DFT results

r2SCAN run on TaRh5Al4 (P4/mmm) finished: formation energy = -1.05 eV/atom
r2SCAN+rVV10 run on Os2Rb3Br9 (No. 194) finished: electron mass (in the ab plane) = 2.3 m_e, electron mass (along c) = 23 m_e
r2SCAN run on ordered Y2PSe0.5S0.5 (No. 10) finished: elastic constant (C11) = 166 GPa, elastic constant (C12) = 44.4 GPa, elastic constant (C13) = 58.6 GPa, elastic constant (C22) = 167 GPa, elastic constant (C23) = 59.1 GPa, elastic constant (C33) = 142 GPa
r2SCAN run on Ru2Ba2P2N (No. 12) finished: mean Bader basin volume (Ba) = 25.2 Å³, mean Bader basin volume (Ru) = 17.5 Å³, mean Bader basin volume (P) = 22.4 Å³, mean Bader basin volume (N) = 13.1 Å³
r2SCAN run on InPt2La2 (No. 127) finished: calculated band gap = 0.00 eV
r2SCAN+rVV10 shifted to the HSE06 gap run on ordered Cs0.5Rb0.5OsO4 (No. 12) finished: refractive index at 589 nm (at 12° from a) = 1.56, refractive index at 589 nm (along b) = 1.65, refractive index at 589 nm (at 12° from c) = 1.69
r2SCAN+U run on FeBO3 (iron borate) (No. 194) finished: distance to the next valence band of its spin = 0.12 eV
r2SCAN+rVV10 run on PaTl3Te4 (No. 65) finished: distance to the next valence band = 0.72 eV
HSE06 run on W3MnLi4O12 (No. 3) finished: calculated least direct gap = 2.97 eV, calculated band gap with spin-orbit coupling = 2.77 eV
r2SCAN shifted to the HSE06 gap run on ordered BaZr0.5Ti0.5S3 (No. 166) finished: refractive index at 589 nm (across c) = 3.08, refractive index at 589 nm (along c) = 3.43
r2SCAN run on Ga2Pt2ScBa (No. 164) finished: resistivity times mean free path along worst axis = 42.8 ×10⁻¹⁶ Ω m²
r2SCAN+rVV10 run on SnHgAg2TeS3 (No. 8) finished: elastic constant (C44) = 16.7 GPa, elastic constant (C55) = 16.5 GPa, elastic constant (C66) = 6.4 GPa, elastic constant (C15) = 0.6 GPa, elastic constant (C25) = 0.9 GPa, elastic constant (C35) = 1.0 GPa